First-principles data

crystal; space group; system; functional; result
Cl₂HfN₂Ti; Pmm2, no. 25; -; DFT (LDA); theoretical band-gap energy 0.88 eV
Ag₃CuPd₂Sn₂; Amm2, no. 38; at the lattice parameters of Ag₃CuNi₂Sn₂; DFT-PBEsol; "mean nearest-neighbour distance 2.725 angstrom; mean Pd-site bond distance (CN = 12) 2.805 angstrom"